When a Ta substitutional on C (Ta(C)) in 4H-carborundum (P6₃mc, hexagonal) (4H, C(k) site, q = +3, off-center Ta (vacancy-interstitial-like), no phonon-carrier scattering, n_def = 1×10²⁰ cm⁻³, orientational average) is calculated with r2SCAN + T-matrix and Boltzmann transport (remark: this method missed its lab check on dopants that give free carriers; the defect's scattering is probably a little low), the lattice thermal conductivity κL at room temperature including only the force-constant perturbation of the defect is 167 W m-1 K-1.